Crystal & Space group & Case & Method & Result \\
\hline
CaFeRhP$_2$ & F222, orthorhombic & F222-ordered & PET-OMat-S (machine-learned potential) & G$_H$ 58.50 GPa; aggregate Young's modulus Y (VRH) 137.2 GPa; highest zone-center phonon frequency of the computed cell 398.8 cm^-1; energy per atom referenced to the I$\bar{4}$m2 atomic arrangement -27.45 meV per atom; Hill-averaged Poisson ratio 0.172; longitudinal sound velocity v$_l$ (polycrystalline) 5.126 km s⁻¹ \\
Rb2CdGeTe4 & I-42m & - & GGA-PBEsol & G$_H$ 8.41 GPa; aggregate Young's modulus Y (VRH) 21.86 GPa; second-order elastic constant C$_{11}$ 30.68 GPa; second-order elastic constant C$_{12}$ 11.63 GPa; second-order elastic constant C$_{13}$ 8.43 GPa \\